Calculated properties

Task: estimate the r²SCAN+U result for manganese oxide (Mn3O4) in Pbcm, orthorhombic (at 300 K).
Answer: frequency ω at which the normalized cumulative κL of 100 nm grains reaches 50% 107 cm^-1 and frequency ω at which the normalized cumulative κL of 100 nm grains reaches 90% 406 cm^-1

Task: estimate the r²SCAN result for alpha-MgH2 (at 600 K).
Answer: frequency ω at which the normalized cumulative κL of 100 nm grains reaches 50% 174 cm^-1 and frequency ω at which the normalized cumulative κL of 100 nm grains reaches 90% 562 cm^-1

Q: What does r²SCAN+rVV10 give for NaLi2AcBi2 intermetallic in P-3m1, trigonal (at 600 K)?
A: The frequency ω at which the normalized cumulative κL of 100 nm grains reaches 50% is 39 cm^-1 and the frequency ω at which the normalized cumulative κL of 100 nm grains reaches 90% is 69 cm^-1.

Q: What does r²SCAN+U give for Li2FeSiO4 in P21/c, monoclinic (at 300 K)?
A: The frequency ω at which the normalized cumulative κL of 100 nm grains reaches 50% is 84 cm^-1 and the frequency ω at which the normalized cumulative κL of 100 nm grains reaches 90% is 200 cm^-1.